Simulation summary

Compound	System	Theory	Remark	Outward kinetic energy left to the Zn once it has escaped (estimated after a recoil of 9.671 eV) [eV]	Outward kinetic energy left to the Zn once it has escaped (estimated after a recoil of 10.3 eV) [eV]
clean wurtzite ZnO(10-10) surface	recoil ejection of Zn from the surface, Zn bound to the surface by 3 Zn-O bonds and 0.34 Å lower than the top atom of the slab, kicked 25° off the outward normal along a random unobstructed azimuth, 1.34 nm² lateral cell, 0 K	r²SCAN molecular dynamics	not checked against measurements	0.27	1.03